Task: estimate the DFT-PBEsol result for monoclinic Mg2Cd2STe3 (space group Cm) (remark: without LO-TO splitting).
Answer: highest optical phonon frequency at Γ 288 cm-1

Task: estimate the GLLB-SC result for rhombohedral TiSiC2 (space group R3m) (at 12 GPa).
Answer: calculated E_gap 2.34 eV

Task: estimate the DFT-PBEsol result for rhombohedral Cd3ZnS2Te2 (space group R3m).
Answer: K_0 52 GPa

Task: estimate the TM result for tetragonal Ag2MgI4 (space group P-42m).
Answer: average volume per atom 35.8 Å3/atom